Calculated properties

elementary step NH3* → NH2* + H* on N-covered Rh(111) with 6.0 preadsorbed N atoms per nm², 1.01 nm² cell / harmonic transition-state theory on rev-vdW-DF2 (remark: this method missed its lab check on clean surfaces' barriers; the layer has a lower arrangement that the search missed) / log10 of the rate constant of the forward reaction in s⁻¹ at 200 °C -3.3 / log10 of the rate constant of the forward reaction in s⁻¹ at 300 °C -0.4 / log10 of the rate constant of the forward reaction in s⁻¹ at 400 °C 1.7 / base-10 logarithm of the reaction probability per incident gas molecule at 300 °C, if not blocked by the layer -4.9
acetone adsorbed on bare anatase TiO2(101), coverage 0.86 per nm², intact / r²SCAN+rVV10 / shortest bond length between an O atom of the adsorbate and an Ti atom of the surface 2.16 angstrom / maximum change in C–C bond length upon adsorption -0.018 angstrom / maximum change in C–O bond length upon adsorption 0.017 angstrom
gas-phase dissociation Hf(OMe)4(AsH3) → Hf(OMe)3(AsH3) + OCH3 / ωB97M-V//ωB97X-D3(BJ) (remark: not checked against measurements) / energy required to break the bond at T = 0 K 5.08 eV
gaseous FeBr2(CO)2, name: dibromodicarbonyliron / binary-encounter-Bethe (BEB) theory on Hartree-Fock orbitals with an ωB97M-V threshold (remark: not checked against measurements; Hartree-Fock's electronic state may differ from DFT's) / maximum total EI cross section 15.4 Å² / electron kinetic energy at the ionisation cross-section peak (E_peak) 75 eV